DD-PBE0 on HSE06 geometries run on monoclinic HfO₂ (P2₁/c, No. 14), pair made of a N interstitial and a Sn substitutional on Hf, charge 0, spin 1/2, about C1 symmetry, nucleus: O with 1 Sn at 2.02 Å and 2 Hf at 2.02 to 2.13 Å, 2.76 Å from the atom with the most spin finished: a_iso(¹⁷O) = -9.11 MHz, ¹⁷O anisotropic HFCC A_aniso (A∥ = A_iso + 2A_aniso) = -3.47 MHz, ¹⁷O nuclear quadrupole coupling e²Qq/h = -2.64 MHz, net unpaired spin inside the atomic Voronoi polyhedron = 0.020 electrons
PBEsol on HSE06 geometries run on HfO₄Zr (Pc, No. 7), pair made of a N substitutional on O and a F substitutional on O, polar orthorhombic phase, Hf and Zr in alternate (001) planes, charge -1, spin 1/2, on the O site with 1 Hf and 2 Zr at a mean 2.11 Å and the O site with 2 Hf and 2 Zr at a mean 2.19 Å, about C1 symmetry, nucleus: O with 2 Hf at 2.13 to 2.18 Å and 2 Zr at 2.14 to 2.18 Å, 2.18 Å from the atom with the most spin finished: a_iso(¹⁷O) = 0.07 MHz, ¹⁷O anisotropic HFCC A_aniso (A∥ = A_iso + 2A_aniso) = -5.72 MHz, ¹⁷O nuclear quadrupole coupling e²Qq/h = -0.77 MHz, net unpaired spin inside the atomic Voronoi polyhedron = 0.074 electrons
DD-PBE0 on HSE06 geometries run on HfSiO4 (I41/amd), La on Hf's site next to Ti on Hf's site, charge +1, spin 1, about C1 symmetry, nucleus: O with 1 Si at 1.64 Å and 1 Hf at 2.07 Å, with the most spin finished: a_iso(¹⁷O) = -30.2 MHz, ¹⁷O anisotropic HFCC A_aniso (A∥ = A_iso + 2A_aniso) = -50.2 MHz, ¹⁷O nuclear quadrupole coupling e²Qq/h = -9.97 MHz, net unpaired spin inside the atomic Voronoi polyhedron = 0.612 electrons
HSE06 run on alpha-Al₂O₃ (R3̄c, No. 167), pair made of a Ga substitutional on Al and a C substitutional on Al, charge +2, spin 1/2, about C1 symmetry, nucleus: O with 4 Al at 1.88 to 2.04 Å, 2.43 Å from the atom with the most spin finished: a_iso(¹⁷O) = -25.1 MHz, ¹⁷O anisotropic HFCC A_aniso (A∥ = A_iso + 2A_aniso) = -28.7 MHz, ¹⁷O nuclear quadrupole coupling e²Qq/h = -1.16 MHz, EFG asymmetry parameter η = 0.86, net unpaired spin inside the atomic Voronoi polyhedron = 0.165 electrons, spin-up minus spin-down s occupation in the atom's PAW sphere = 0.004 electrons
HSE06 run on rutile GeO2 (P42/mnm), Cd on Ge's site, charge 0, spin 1, about D2h symmetry, nucleus: O with 2 Ge at 1.84 Å and 1 Cd at 2.04 Å, 2.04 Å from the atom with the most spin, mean of 2 alike finished: a_iso(¹⁷O) = -31.6 MHz, ¹⁷O anisotropic HFCC A_aniso (A∥ = A_iso + 2A_aniso) = -17.8 MHz, ¹⁷O nuclear quadrupole coupling e²Qq/h = 9.09 MHz, EFG asymmetry parameter η = 0.22, net unpaired spin inside the atomic Voronoi polyhedron = 0.202 electrons, spin-up minus spin-down s occupation in the atom's PAW sphere = 0.009 electrons
PBEsol on HSE06 geometries run on monoclinic O₂Zr, pair made of an O vacancy and a Ti substitutional on Zr, charge -1, spin 1/2, on the O site with 3 Zr at a mean 2.09 Å, about C1 symmetry, nucleus: O with 2 Zr at 2.03 to 2.05 Å and 1 Ti at 2.06 Å, 2.06 Å from the atom with the most spin finished: a_iso(¹⁷O) = 3.97 MHz, ¹⁷O anisotropic HFCC A_aniso (A∥ = A_iso + 2A_aniso) = -1.11 MHz, ¹⁷O nuclear quadrupole coupling e²Qq/h = 0.43 MHz, net unpaired spin inside the atomic Voronoi polyhedron = 0.007 electrons
DD-PBE0 on HSE06 geometries run on OZn, Pd substitutional on Zn, charge 0, spin 1, about Cs symmetry, nucleus: O with 4 Zn at 1.98 to 2.00 Å, 3.06 Å from the atom with the most spin finished: a_iso(¹⁷O) = -5.35 MHz, ¹⁷O anisotropic HFCC A_aniso (A∥ = A_iso + 2A_aniso) = -1.33 MHz, ¹⁷O nuclear quadrupole coupling e²Qq/h = 0.23 MHz, net unpaired spin inside the atomic Voronoi polyhedron = 0.017 electrons
DD-PBE0 on HSE06 geometries run on hexagonal La2O3 (P-3m1), Sb on La's site, charge +1, spin 1/2, about C3v symmetry, nucleus: O with 5 La at 2.44 to 2.82 Å, 3.21 Å from the atom with the most spin, mean of 3 alike (remark: this charge is never the stable one) finished: a_iso(¹⁷O) = -7.60 MHz, ¹⁷O anisotropic HFCC A_aniso (A∥ = A_iso + 2A_aniso) = -4.05 MHz, ¹⁷O nuclear quadrupole coupling e²Qq/h = 0.90 MHz, net unpaired spin inside the atomic Voronoi polyhedron = 0.030 electrons
HSE06 run on bixbyite O₃Y₂, pair made of a Si substitutional on Y and a N substitutional on O, charge +3, spin 1/2, on the Y site with 6 O at a mean 2.28 Å, about C1 symmetry, nucleus: O with 1 Si at 1.66 Å and 3 Y at 2.35 to 2.59 Å, 2.61 Å from the atom with the most spin finished: a_iso(¹⁷O) = -4.57 MHz, ¹⁷O anisotropic HFCC A_aniso (A∥ = A_iso + 2A_aniso) = -3.24 MHz, ¹⁷O nuclear quadrupole coupling e²Qq/h = -3.12 MHz, EFG asymmetry parameter η = 0.26, net unpaired spin inside the atomic Voronoi polyhedron = 0.018 electrons, spin-up minus spin-down s occupation in the atom's PAW sphere = 0.001 electrons